Computed values

Calculations on Sn3As2P (space group C2/m) with r²SCAN+SOC (remark: doubtful: it includes the strain energy of another functional's geometry) yield an energy relative to the composition-weighted average of SnP and SnAs in their C2/m forms of 1.88 meV/atom.